First-principles data

TaMoS2Se2 (P2/m, monoclinic)
functional: HSEsol
average DOS within approximately ±0.4 eV of the Fermi level: 0.332 states/eV per atom

Nb3VN4 (P3m1, trigonal), neutral N vacancy (site 3 of 4), 32-atom host supercell
functional: HSE06 hybrid DFT
average DOS within approximately ±0.4 eV of the Fermi level: 0.349 states/eV per atom

TaWN (P4/nmm, tetragonal)
functional: DFT-LDA
average DOS within approximately ±0.4 eV of the Fermi level: 0.265 states/eV per atom

ordered TiBr0.5Cl1.5I (Pm, monoclinic)
functional: rev-vdW-DF2
remark: doubtful: the cells may differ in a second way, such as a distortion that only some of them made, so their differences needn't come from the stated change
average DOS within approximately ±0.4 eV of the Fermi level: 0.934 states/eV per atom
ΔH_mix relative to TiBr2I (Cmcm) and TiCl2I (Cmcm): -1.348 meV atom⁻¹

ordered LaPd2Ge1.5Si0.5 (P-4m2, tetragonal)
functional: r2SCAN meta-GGA
average DOS within approximately ±0.4 eV of the Fermi level: 0.509 states/eV per atom

Ca2Ag4Al5 (Fmmm, orthorhombic), Al-site Cd (site 3 of 3), 1 out of 15
functional: r2SCAN meta-GGA
average DOS within approximately ±0.4 eV of the Fermi level: 0.302 states/eV per atom

Y2AgCu4Ga3 (C222, orthorhombic), Ga-site Sn (4-fold site), 1 out of 9
functional: HSE06 hybrid DFT
average DOS within approximately ±0.4 eV of the Fermi level: 0.429 states/eV per atom

Pt3Al (P4/mbm, tetragonal), Al-site Ag, 1 out of 8
functional: DFT (PBEsol)
average DOS within approximately ±0.4 eV of the Fermi level: 0.635 states/eV per atom

NiSbO2 (C222_1, orthorhombic), neutral antisite Ni on the Sb sublattice, 32-atom host supercell
functional: r2SCAN meta-GGA
average DOS within approximately ±0.4 eV of the Fermi level: 0.123 states/eV per atom
spin polarization P close to the Fermi level: -88.12 %
net magnetic moment of the simulation cell (spin only): 11.02 μB
largest atomic spin magnetic moment: 1.503 μB

BiTeS2O (P4/nmm, tetragonal)
functional: r2SCAN meta-GGA
average DOS within approximately ±0.4 eV of the Fermi level: 0.163 states/eV per atom

Hf2ZnC (P21/m)
functional: r2SCAN meta-GGA
average DOS within approximately ±0.4 eV of the Fermi level: 0.385 states/eV per atom

C15 TiCr2
functional: DFT-LDA
average DOS within approximately ±0.4 eV of the Fermi level: 0.697 states/eV per atom